compound	symmetry	case	method	remark	E_surf [J/m²]
BeCdSn2P4 (beryllium cadmium tin phosphide)	I-4	(100) surface plane, 14.2 Å thick layer	r²SCAN	-	1.03
CuSe2	Pnnm	(010) surface, 9.3 Å film	r2SCAN+rVV10	doubtful: it includes the strain energy of another functional's geometry	0.44
In2GaP3 (indium gallium phosphide)	P3m1	(11-20) surface plane, 8.1 Å thick layer	GGA-PBEsol	-	0.68
Ge2N2O (010)	Cc	8.1 Å thick layer	SevenNet-0 (machine-learned potential)	-	1.33
Ga2Te3	R-3m	(11-20) surface, 4.1 Å film	RPBE	doubtful: it includes the strain energy of another functional's geometry	-0.10
TiSi	Cmmm	(100) surface, 10.9 Å film	PET-OMAD-S (machine-learned potential)	-	1.65
LuF3 (lutetium fluoride)	P-3m1	(10-10) surface plane, 13.2 Å thick layer	GGA-PBEsol	doubtful	0.35
MgScGe2	Amm2	(010) surface, 8.1 Å film	GGA-PBEsol	-	1.23
AlB2-type ZrB2 (11-20)	-	4.7 Å thick layer	LDA	doubtful: it includes the strain energy of another functional's geometry	3.84
PtCu6 intermetallic	C2/m	(100) surface plane, 8.6 Å thick layer	PET-OMAD-S (machine-learned potential)	-	1.76
Te (001)	Pm-3m	16.0 Å thick layer	r²SCAN	-	0.19
ilmenite-type ZnGeO3	R-3	(11-20) surface, 5.0 Å film	vdW-DF	doubtful: it includes the strain energy of another functional's geometry	1.05